When ScMn2 (No. 194) (at the lattice parameters of TaMn2) is calculated with DFT-PBEsol, the average nearest-neighbor distance is 2.481 angstrom and the avg. NN distance at the Sc site (16 neighbors) is 2.815 angstrom.

When Ti2Sn (No. 194) is calculated with DFT-PBEsol, the enthalpy of formation is -0.40 eV per atom.

We ran DFT (r2SCAN) on NaMg4LaSb4 (No. 10) (at the lattice parameters of NaMg4LaBi4) and found that its hole effective mass (harmonic mean over directions) is 0.271 m₀.

When barium indium tantalate (No. 123) is calculated with WC, the average electron effective mass is 0.45 m₀.

When orthorhombic chromium arsenide (-1.6% isotropic strain within the (100) plane) is calculated with DFT-PBE, the distance from arsenic to the furthest atom in its first coordination sphere is 2.560 angstrom.

When ordered Sc0.75In0.25N (No. 11) (uniaxial strain ε = +1.5% along [100]) is calculated with SevenNet-l3i5+D3(BJ) (machine-learned potential), the mean atomic volume is 11.7 A^3/atom.

When LiCaPb2 (F-43m) (on the lattice of LiCaIn2) is calculated with DFT (r2SCAN), the density of states within about 0.2 eV of the Fermi energy is 0.358 states/eV per atom and the mean carrier speed at the Fermi energy is 6.508 10⁵ m/s.

When In2AlGaO6 (R3) (-3% biaxial strain in the (0001) plane) is calculated with GLLB-SC (remark: doubtful), the hole effective mass (harmonic mean over directions) is 2.396 m₀.

When hexagonal InGaO3 (No. 194) is calculated with PET-MAD-S 1.6 (machine-learned potential) (remark: without LO-TO splitting), the highest Γ-point phonon frequency is 673 1/cm.

We ran DFT-PBE on Cu2InGaO4 (No. 12) and found that its enthalpy of formation is -1.16 eV per atom.

We ran DFT-PBEsol on EuZnSi (Immm) and found that its magnetization M is 2.32 Bohr magnetons per atom.

When TiTaNb5Ru7 (No. 38) is calculated with PET-MAD-S 1.6 (machine-learned potential), the minimum optical phonon frequency ω_min at the Γ point (imaginary modes negative) is -56.83 1/cm.

We ran DFT (LDA) on B2 IrAl (No. 221) (remark: doubtful) and found that its density of states within about 0.2 eV of the Fermi energy is 0.288 states/eV per atom.

When ordered PbS0.25Se0.75 (No. 25) is calculated with DFT (LDA) (remark: doubtful: it includes the strain energy of another functional's geometry), the enthalpy of formation is -0.52 eV per atom.

We ran DFT-PBE on In2O3 (Pnma) and found that its mass per unit volume is 7.213 g/cc, its average nearest-neighbor distance is 2.139 angstrom, its cell parameter a is 5.867 angstrom, its b-axis lattice constant is 3.251 angstrom, its c lattice constant is 13.40 angstrom and its shortest interatomic distance involving In is 2.116 angstrom. As measured, In2O3 (bcc, Ia-3) has a density of 7.18 g/cm³.

We ran r2SCAN+D3(BJ) on TaNb2VO10 (No. 6) (uniaxial strain ε = +1.5% along [100]) and found that its ΔE vs. the undeformed cell is 1.286 meV per atom and its uniaxial normal stress (compression negative) is 2.334 GPa.

We ran DFT (LDA) on ordered W0.5Mo0.5N (No. 156) (+1.5% isotropic strain within the (0001) plane) and found that its density of states within about 0.4 eV of the Fermi energy is 0.377 states/eV per atom and its half-trace of the in-plane stress tensor (compression negative) is 9.486 GPa.

We ran LAK on ReRu (No. 164) (remark: doubtful: it includes the strain energy of another functional's geometry) and found that its enthalpy of formation is -0.04 eV per atom.

When a nanosheet of VSnSe4 is calculated with rev-vdW-DF2, the vacuum work function is 5.67 eV.

We ran mBJ on Al2BN3 (P3m1) (at 2 GPa) and found that its hole effective mass (harmonic mean over directions) is 0.879 m₀.

We ran rev-vdW-DF2 on CdSnO2 (No. 129) (under 3 GPa) and found that its ΔV/V_0 is -6.717 %.

We ran GFN1-xTB (tight binding) on WMoS2Se2 (No. 187) (biaxially strained by +3% in the (0001) plane, cell otherwise fixed) (remark: doubtful: it relaxed to a cell whose proportions differ from the given one's by over 8%) and found that its minimum optical phonon frequency ω_min at the Γ point (imaginary modes negative) is 19.84 1/cm.

We ran DFT (LDA) on ordered Sn0.125Si0.375Ge0.5 (No. 8) and found that its density of states within about 0.2 eV of the Fermi energy is 0.039 states/eV per atom.

When Y2ScAlO6 (No. 123) (at the lattice parameters of Bi2ScAlO6) is calculated with DFT-PBE, the average electron effective mass is 0.53 m₀.

When Al4P3N (No. 38) is calculated with DFT-PBE, the calculated electronic band gap is 0.00 eV.

When Rb3TiF7 (No. 127) (uniaxial strain ε = -1% along [100]) is calculated with DFT-PBE, the ΔE vs. the undeformed cell is 0.188 meV per atom and the uniaxial normal stress (compression negative) is -0.174 GPa.

When a nanosheet of CuSnO2 is calculated with DFT-PBE, the vacuum work function is 5.08 eV.

We ran DFT-PBE on dhcp aluminum (+3% isotropic strain within the (0001) plane) and found that its calculated electronic band gap is 0.00 eV. When unstrained Al (phase not stated) is measured, the band gap is 0 eV (a metal, no gap).

We ran WC on MnFeNi6 (No. 123) and found that its magnetization M is 1.22 Bohr magnetons per atom.

When TaTiSi2 (No. 65) is calculated with DFT-PBEsol, the mean atomic volume is 14.9 A^3/atom.

We ran DFT-PBEsol on InGa2Al2As5 (No. 160) and found that its cell parameter a is 4.067 angstrom, its c lattice constant is 49.93 angstrom, its mass per unit volume is 4.756 g/cc and its average nearest-neighbor distance is 2.468 angstrom.

We ran GW (G₀W₀@PBE) on cubic BaCl2 (Fm-3m) and found that its calculated electronic band gap is 7.77 eV.